An In atom (bonded to 6 O; to 5 O without the defect; 2.99 Å from the defect) at an O vacancy (charge +2; the missing O was bonded to 4 In; nearest metals In at 2.2 Å, In at 2.4 Å, In at 2.5 Å, In at 2.5 Å and In at 3.0 Å) in amorphous phase of In-Ga-Zn-O with 3:2:1 cation stoichiometry was studied in DFT (r2SCAN) (remark: such values missed their lab check, which had only other elements; a learned potential made the glass), where its C_Q(¹¹⁵In) equals 232 MHz and its asymmetry parameter of the nuclear quadrupole interaction equals 0.59.

Within LAK on r2SCAN geometries, an In atom (with a share of the trapped electrons; neighbours O at 2.12, 2.15, 2.18, 2.22 and 2.61 Å; nearest metal Ga at 2.61 Å; 3.73 Å from the defect) at interstitial H (charge -1; as a hydroxyl; nearest metals Ga at 2.3 Å, In at 2.4 Å, Ga at 2.6 Å, In at 2.6 Å and In at 3.4 Å) in amorphous In-Ga mixed oxide with a molar In-to-Ga ratio of 3:1 (remark: such values missed their lab check, which had only other elements; a learned potential made the glass; it may ionize in a larger cell; metals trap two of the electrons, and in HSE06 such forms are almost never as stable as charge +1) is found to have a C_Q(¹¹⁵In) of 296 MHz and an asymmetry parameter of the nuclear quadrupole interaction of 0.89.

Within LAK on r2SCAN geometries, an In atom (bonded to 5 O; 3.20 Å from the defect) at an O vacancy holding one H (charge +1; as H on metal; the missing O was bonded to 3 In; nearest metals In at 2.1 Å, In at 2.2 Å, In at 2.2 Å, In at 3.0 Å and In at 3.5 Å) in amorphous phase of In-Ga-Zn-O with 4:1:1 cation stoichiometry (remark: such values missed their lab check, which had only other elements; a learned potential made the glass) is found to have a C_Q(¹¹⁵In) of 235 MHz.

Within HSE06 on r2SCAN geometries, an In atom (bonded to 6 O at 2.04 to 2.42 Å) in amorphous In-Zn mixed oxide with a molar In-to-Zn ratio of 5:1 (undefected host, quenched structure no. 6) (remark: such values missed their lab check, which had only other elements; a learned potential made the glass) is found to have a C_Q(¹¹⁵In) of -309 MHz.

An In atom (bonded to 5 O and 1 H; to 6 O without the defect; 2.01 Å from the defect) at an O vacancy holding one H (charge -1; as H on metal; the missing O was bonded to 2 In and 2 Ga; nearest metals Ga at 1.9 Å, In at 2.1 Å, In at 2.2 Å, Ga at 2.3 Å and Ga at 3.6 Å) in amorphous In-Ga oxide (In:Ga = 1:1) was studied in LAK on r2SCAN geometries (remark: such values missed their lab check, which had only other elements; a learned potential made the glass; metals trap two of the electrons, and in HSE06 such forms are almost never as stable as charge +1), where its C_Q(¹¹⁵In) equals -187 MHz.

An In atom (bonded to 6 O at 2.11 to 2.58 Å) in glassy In2O3 (undefected host, quenched structure no. 5) was studied in HSE06 on r2SCAN geometries (remark: such values missed their lab check, which had only other elements; a learned potential made the glass), where its C_Q(¹¹⁵In) equals 226 MHz.

Within LAK on r2SCAN geometries, an In atom (bonded to 5 O; 3.15 Å from the defect) at interstitial H (charge -1; as a hydroxyl; nearest metals Zn at 2.5 Å, Ga at 2.7 Å, In at 2.7 Å, Zn at 2.7 Å and In at 2.9 Å) in amorphous phase of In-Ga-Zn-O with 3:1:1 cation stoichiometry (remark: such values missed their lab check, which had only other elements; a learned potential made the glass; it may ionize in a larger cell; metals trap two of the electrons, and in HSE06 such forms are almost never as stable as charge +1) is found to have a C_Q(¹¹⁵In) of 267 MHz.

Within LAK on r2SCAN geometries, an In atom (bonded to 6 O; 3.98 Å from the defect) at an O vacancy with two H 4.0 and 5.8 Å away (charge +2; as one H on metal and a hydroxyl; the missing O was bonded to 3 Ga; the metals nearest to the vacant site are Ga at 2.1 Å, Ga at 2.2 Å, Ga at 2.6 Å, Ga at 2.8 Å and Ga at 3.0 Å) in amorphous In-Ga mixed oxide with a molar In-to-Ga ratio of 1:5 (remark: such values missed their lab check, which had only other elements; a learned potential made the glass; includes a lasting rearrangement of the glass; the sign means little, as η is near 1) is found to have a C_Q(¹¹⁵In) of -160 MHz.

An In atom (bonded to 5 O; to 6 O without the defect; 2.45 Å from the defect) at an O vacancy (charge 0; the missing O was bonded to 2 In and 2 Ga; nearest metals In at 1.9 Å, Ga at 2.1 Å, Ga at 2.2 Å, In at 2.4 Å and Zn at 2.9 Å) in amorphous phase of In-Ga-Zn-O with 2:1:2 cation stoichiometry was studied in HSE06 on r2SCAN geometries (remark: such values missed their lab check, which had only other elements; a learned potential made the glass; it may ionize in a larger cell), where its C_Q(¹¹⁵In) equals 249 MHz.

Within DFT (r2SCAN), an In atom (bonded to 6 O at 2.08 to 2.31 Å) in amorphous In-Ga oxide (In:Ga = 2:1) (defect-free, quenched sample 5) (remark: such values missed their lab check, which had only other elements; a learned potential made the glass) is found to have a C_Q(¹¹⁵In) of -258 MHz and an asymmetry parameter of the nuclear quadrupole interaction of 0.54.

An In atom (bonded to 5 O; to 6 O without the defect; 2.72 Å from the defect) at an O vacancy (charge 0; the missing O was bonded to 1 In and 3 Ga; nearest metals Ga at 1.6 Å, Ga at 1.7 Å, Ga at 2.3 Å, In at 2.7 Å and Ga at 3.2 Å) in amorphous In-Ga mixed oxide with a molar In-to-Ga ratio of 1:2 was studied in HSE06 on r2SCAN geometries (remark: such values missed their lab check, which had only other elements; a learned potential made the glass), where its C_Q(¹¹⁵In) equals 259 MHz.

An In atom (with a share of the trapped electrons; neighbours O at 2.09, 2.13, 2.16 and 2.63 Å; nearest metal Zn at 2.65 Å; 3.57 Å from the defect) at interstitial H (charge -1; as a hydroxyl; nearest metals Zn at 2.3 Å, Zn at 2.4 Å, Zn at 2.5 Å, Zn at 2.5 Å and Zn at 2.5 Å) in amorphous In-Zn mixed oxide with a molar In-to-Zn ratio of 1:3 was studied in DFT (r2SCAN) (remark: such values missed their lab check, which had only other elements; a learned potential made the glass; it may ionize in a larger cell; metals trap two of the electrons, and in HSE06 such forms are almost never as stable as charge +1), where its C_Q(¹¹⁵In) equals -156 MHz and its asymmetry parameter of the nuclear quadrupole interaction equals 0.77.

An In atom (with a share of the trapped electrons; neighbours O at 2.12, 2.28, 2.34, 2.38 and 2.43 Å; nearest metal Zn at 2.77 Å; 2.74 Å from the defect) at interstitial H (charge -1; as a hydroxyl; nearest metals Zn at 2.5 Å, In at 2.5 Å, Zn at 2.5 Å, Zn at 2.6 Å and In at 2.7 Å) in amorphous phase of In-Ga-Zn-O with 2:1:3 cation stoichiometry was studied in LAK on r2SCAN geometries (remark: such values missed their lab check, which had only other elements; a learned potential made the glass; it may ionize in a larger cell; metals trap two of the electrons, and in HSE06 such forms are almost never as stable as charge +1), where its C_Q(¹¹⁵In) equals -338 MHz and its asymmetry parameter of the nuclear quadrupole interaction equals 0.41.

An In atom (bonded to 6 O; 2.57 Å from the defect) at interstitial H (charge +1; as a hydroxyl; nearest metals Zn at 2.2 Å, Zn at 2.5 Å, In at 2.6 Å, In at 2.6 Å and In at 2.8 Å) in amorphous In-Zn oxide (In:Zn = 1:2) was studied in LAK on r2SCAN geometries (remark: such values missed their lab check, which had only other elements; a learned potential made the glass), where its C_Q(¹¹⁵In) equals -101 MHz.

Within HSE06 on r2SCAN geometries, an In atom (bonded to 5 O; to 6 O without the defect; 3.78 Å from the defect) at an O vacancy holding one H (charge +1; as H on metal; the missing O was bonded to 1 In and 2 Zn; nearest metals Zn at 1.8 Å, Zn at 1.9 Å, In at 2.4 Å, In at 3.4 Å and Zn at 3.5 Å) in amorphous In-Zn mixed oxide with a molar In-to-Zn ratio of 1:1 (remark: such values missed their lab check, which had only other elements; a learned potential made the glass) is found to have a C_Q(¹¹⁵In) of 184 MHz.

Within HSE06 on r2SCAN geometries, an In atom (bonded to 6 O; 3.95 Å from the defect) at an O vacancy holding one H (charge -1; as H on metal; the missing O was bonded to 3 In and 1 Ga; nearest metals In at 2.2 Å, In at 2.6 Å, Ga at 2.7 Å, In at 2.8 Å and In at 3.3 Å) in amorphous phase of In-Ga-Zn-O with 5:1:6 cation stoichiometry (remark: such values missed their lab check, which had only other elements; a learned potential made the glass; it may ionize in a larger cell; metals trap two of the electrons, and in HSE06 such forms are almost never as stable as charge +1) is found to have a C_Q(¹¹⁵In) of -198 MHz.

An In atom (bonded to 6 O; 3.41 Å from the defect) at interstitial H (charge -1; as H on metal; nearest metals Zn at 1.8 Å, In at 1.9 Å, In at 2.9 Å, In at 3.3 Å and In at 3.4 Å) in amorphous phase of In-Ga-Zn-O with 10:1:1 cation stoichiometry was studied in DFT (r2SCAN) (remark: such values missed their lab check, which had only other elements; a learned potential made the glass; the structure isn't a minimum in HSE06; usually not the lowest form at this charge), where its C_Q(¹¹⁵In) equals -200 MHz and its asymmetry parameter of the nuclear quadrupole interaction equals 0.68.

An In atom (bonded to 5 O; 3.68 Å from the defect) at an O vacancy (charge +2; the missing O was bonded to 2 In, 1 Ga and 1 Zn; nearest metals In at 2.3 Å, In at 2.6 Å, Zn at 2.7 Å, Ga at 2.7 Å and In at 3.4 Å) in amorphous phase of In-Ga-Zn-O with 2:3:1 cation stoichiometry was studied in DFT (r2SCAN) (remark: such values missed their lab check, which had only other elements; a learned potential made the glass), where its C_Q(¹¹⁵In) equals 102 MHz and its asymmetry parameter of the nuclear quadrupole interaction equals 0.79.

An In atom (bonded to 6 O at 2.05 to 2.51 Å) in amorphous phase of In-Ga-Zn-O with 5:1:3 cation stoichiometry (undefected host, quenched structure no. 5) was studied in DFT (r2SCAN) (remark: such values missed their lab check, which had only other elements; a learned potential made the glass), where its C_Q(¹¹⁵In) equals 249 MHz and its asymmetry parameter of the nuclear quadrupole interaction equals 0.59.

Within HSE06 on r2SCAN geometries, an In atom (bonded to 5 O at 2.03 to 2.22 Å) in amorphous In-Zn oxide (In:Zn = 2:1) (defect-free, quenched sample 3) (remark: such values missed their lab check, which had only other elements; a learned potential made the glass) is found to have a C_Q(¹¹⁵In) of 361 MHz.

An In atom (bonded to 5 O; to 6 O without the defect; 2.31 Å from the defect) at an O vacancy (charge +2; the missing O was bonded to 2 In and 2 Zn; nearest metals Zn at 2.3 Å, In at 2.3 Å, In at 2.4 Å, Zn at 2.9 Å and Zn at 3.2 Å) in amorphous In-Ga-Zn oxide (In:Ga:Zn = 1:1:2) was studied in DFT (r2SCAN) (remark: such values missed their lab check, which had only other elements; a learned potential made the glass; includes a lasting rearrangement of the glass), where its C_Q(¹¹⁵In) equals -297 MHz and its asymmetry parameter of the nuclear quadrupole interaction equals 0.41.

Within HSE06 on r2SCAN geometries, an In atom (bonded to 5 O; 2.97 Å from the defect) at an O vacancy with one H 3.7 Å away (charge -1; as H on metal; the missing O was bonded to 1 In, 1 Ga and 2 Zn; the metals nearest to the vacant site are Ga at 1.2 Å, Ga at 1.7 Å, Ga at 2.8 Å, Zn at 3.0 Å and In at 3.3 Å) in melt-quenched amorphous InGaZnO4 (quench rate 3 K/ps) (remark: such values missed their lab check, which had only other elements; a learned potential made the glass; it may ionize in a larger cell; metals trap two of the electrons, and in HSE06 such forms are almost never as stable as charge +1) is found to have a C_Q(¹¹⁵In) of -142 MHz.